First-principles data

| Crystal | Case | Method | Remark | Fermi level position above the CBM (pristine host, same electron density, compensating jellium) [eV] |
|---|---|---|---|---|
| AlP (F-43m) with Se on 6.25% of the P sites (1.5×10²¹ cm⁻³) | periodic array of neutral dopants, at the undoped r2SCAN lattice, no spin-orbit coupling | r2SCAN meta-GGA | not checked against measurements | 0.521 |